Computed values

Task: estimate the r2SCAN meta-GGA result for Ca2Ag12Ga5 in R-3m, #166.
Answer: volume-normalized absorption cross section of a small nanosphere in water (400–700 nm) 20 μm²/μm³ and volume-normalized absorption cross section of a small nanosphere in water (700–1350 nm) 2.5 μm²/μm³

Task: estimate the r2SCAN+rVV10 result for RbK5Br6 in C2/m.
Answer: average volume of rubidium atoms by Bader partitioning 28.6 Å^3, average volume of potassium atoms by Bader partitioning 22.1 Å^3 and average volume of bromine atoms by Bader partitioning 48.3 Å^3

Task: estimate the r2SCAN+rVV10 result for TiTaBi in P4/nmm.
Answer: n(Bi 6p) per atom summed over filled states 3.4 and occupied Bi 6p band center relative to the Fermi level -2.66 eV

Q: What does HSE06 hybrid DFT give for Cs2Sc2US6 in C2/m, #12?
A: The calculated direct band gap is 2.57 eV.